{"compound": "amorphous InGaZnO4", "system": "H atom (of a hydroxyl; nearest O at 0.986 and 1.80 Å; its O has Zn at 1.93 Å (which has 4 O), In at 2.08 Å (6 O)) at interstitial H (charge +1; as a hydroxyl; nearest metals Zn at 2.5 Å, In at 2.6 Å, Ga at 3.0 Å, In at 3.0 Å and In at 3.2 Å)", "method": "LAK on r2SCAN geometries", "remark": "such values missed their lab check, which had only other elements; a learned potential made the glass; includes a lasting rearrangement of the glass", "NQCC C_Q for ²H [MHz]": 0.229, "asymmetry η_Q of the quadrupole coupling tensor": 0.09}